Simulation summary

## NbBiCs₄Br₃Cl₉ (Cm)
PBE results
⟨d_NN⟩ for Br: 2.667 Å
⟨d_NN⟩ for Cl: 2.576 Å